Simulation summary

W self-diffusion along the Σ3 (111)[1-10] symmetric tilt grain boundary in bcc W; r2SCAN (remark: this method missed its lab check); formation energy of the W vacancy: 1.67 eV; formation energy of the W self-interstitial: 1.10 eV